formula  space group  system  method  δ(Ir) relative to metallic Ir [mm/s]
Zr<sub>4</sub>IrPt  P4/mcc  193Ir Mössbauer spectrum  DFT-r2SCAN  2.36
HoIr<sub>3</sub>B<sub>2</sub>  P6/mmm  193Ir Mössbauer spectrum  DFT-r2SCAN  0.03